Computed values

Q: What does BEEF-vdW give for CuInSn6 (R-3) (-3.6% strain along [1-100], no Poisson relaxation)?
A: The electronic density of states near the Fermi level (within about 0.2 eV) is 0.504 states/eV per atom.

Q: What does LAK give for YSc2In2N5 (R3m)?
A: The effective mass of electrons is 0.61 mₑ.